When interstitial N complexed with Al incorporated on the Ga sublattice in wurtzite gallium nitride [P6_3mc, #186] (charge +3, C3v symmetry) is calculated with RPBE at r²SCAN's lattice, the bond length N-N (at the defect, 72-site cell, one k-point) is 1.138 Å and the mean distance from Al to 4 N neighbours (for the defect's Al, 72-site cell, one k-point) is 1.871 Å.
We ran RPBE on N on S's site next to N on S's site in 2H-MoS2 [P63/mmc] (2H polytype, at the measured lattice, charge 0, D3h symmetry) (remark: the structure may be metastable in r2SCAN) and found that its bond length N-N (at the defect) is 1.542 Å.
We ran PBEsol at r²SCAN's lattice on interstitial N complexed with Y incorporated on the Al sublattice in wurtzite aluminum nitride (charge 0, Cs symmetry) and found that its bond length N-N (at the defect) is 1.353 Å.